Simulation summary

r²SCAN + harmonic transition-state theory predicts that a gallium dangling bond back-bonded to three arsenic atoms near the interface of Al₂O₃ with the (110) surface of In₀.₅Ga₀.₅As (1.2 Å into the In0.5Ga0.5As from interface 1, the upper (110) face of In0.5Ga0.5As against Al2O3, total charge 0, reaction: Ga-H + H2O → Ga-OH + H2) (remark: one path at one site in one model; only H's modes are counted; no tunnelling; not checked against measurements) has a ratio of forward rate constants for H and D, kf(H)/kf(D), at 125 °C of 2.2 and a ratio of forward rate constants for H and D, kf(H)/kf(D), at 400 °C of 1.8. r²SCAN + harmonic transition-state theory gives a regular Ge-O bond near the interface of GeO₂ on Ge(001) (1.4 Å into the amorphous GeO2 from interface 1, total charge 0, reaction: Ge-O + H2 → Ge-H + H-O) (remark: one path at one site in one model; may include a change elsewhere in the stack; only H's modes are counted; no tunnelling; not checked against measurements) a ratio of forward rate constants for H and D, kf(H)/kf(D), at 125 °C of 2.0, a ratio of forward rate constants for H and D, kf(H)/kf(D), at 400 °C of 2.0, a kH/kD for the reverse reaction at 125 °C of 4.5 and a kH/kD for the reverse reaction at 400 °C of 2.7.